Formula, Symmetry, System, Functional, Remark, Result
CuCoS2, "R3m, no. 160", -, r2SCAN+rVV10, -, mean atomic volume 14 Å3/atom
Pt15Sc16SbO56, "R-3m, no. 166", -, DFT-r2SCAN, -, mass per unit volume 8.02 g/cc; E_compound − E_competing phases 23 meV atom⁻¹; E_coh 5.70 eV/atom; electronic DOS g(E_F) 0.11 per eV per atom
Ag2MgGeTe4, I-42m, (001) surface, RPBE, -, RPBE adsorption energy of H 0.85 eV
Sm2FeIr3, "R-3m, no. 166", (01-12)-oriented surface, DFT-r2SCAN, -, electron work function 3.5 eV
SrCa3Hf4O12, "Pm, no. 6", -, r2SCAN+rVV10, -, total magnetic moment per atom 0.0 μ_B/atom
Fe4Co5, "I4/mmm, no. 139", -, r2SCAN+rVV10, 58% if the elements aren't told apart, surface area fraction of the dominant form on the equilibrium crystal shape 31 %
YPd2Si2, "I4/mmm, no. 139", (114)-oriented surface, DFT-PBEsol, -, electron work function 4.1 eV
CaRh2P2, "I4/mmm, no. 139", -, DFT-r2SCAN, -, total magnetic moment per atom 0.0 μ_B/atom